Computed values

- Br₃CuI [P1̄]: r²SCAN+rVV10 E_f -0.21 eV/atom
- Ba2Ir3SbO12 [C2]: r2SCAN Sb NQCC (absolute value) 60.7 MHz, highest Sb NQR frequency 18.1 MHz
- mottramite (CuHO₅PbV): r2SCAN shear modulus 33.6 GPa, modulus of elasticity 88.6 GPa, Poisson coefficient 0.32, density 6.22 g cm⁻³, bulk modulus (K) 78.0 GPa, universal anisotropy factor AU 0.51; vs experiment: density 5.9 g/cm³ (mottramite)
- La2NiAg2 [C2/m]: r2SCAN mean Bader basin volume V_Bader of La 24.6 Å³, mean Bader basin volume V_Bader of Ni 19.7 Å³, mean Bader basin volume V_Bader of Ag 27.5 Å³
- In₂IrLaTe [P4/mmm]: r²SCAN+rVV10 In NQCC (absolute value) 971 MHz, highest In NQR frequency 162 MHz, EFG Vzz (Te) -11.6 ×10²¹ V/m², EFG asymmetry parameter η at the Te site 0.00
- In₂Mg₂Pt₃ [R3̄m]: r2SCAN mean Bader basin volume V_Bader of Mg 6.3 Å³, mean Bader basin volume V_Bader of Pt 27.5 Å³, mean Bader basin volume V_Bader of In 17.0 Å³
- MgSnYb [P6̄2m]: r2SCAN ratio of bulk modulus to shear modulus 1.30, P-wave velocity VP 3.81 km/s, speed of sound (transverse waves) 2.35 km/s, average elastic wave velocity vm 2.59 km/s, Debye temperature (ΘD) 261 K, κ_min 0.54 W/mK
- GaPd₆Sn [P4/mmm]: r2SCAN per-atom electron population of the occupied Sn(5s) states 1.4, Sn 5s-band center vs. EF (occupied states) -7.55 eV, per-atom electron population of the occupied Sn(5p) states 2.4, Sn 5p-band center vs. EF (occupied states) -4.19 eV